Calculated properties

Task: estimate the HSE06 ΔSCF on r2SCAN+rVV10 geometries result for a surface N atom (bonded to 2 Si, and to Si of the adsorbate; 0.2 Å below the adsorbate-free surface's top heavy atom) beside reacted SiH2(NHtBu)2 (split into C8H19N2Si (on N and Si), H (on Si) and 2 × H (on N)) on bare (0001)-oriented β-Si3N4 surface (coverage 0.67 per nm²) (remark: its lab check passed, but had no case like this; the surface is metastable, as it has a lower form; other products may be lower).
Answer: N 1s core-level binding energy (CLBE, from the surface's pre-adsorption vacuum level, aligned to one measured peak) 402.68 eV and EB(N 1s) − EB(substrate N 1s) 0.02 eV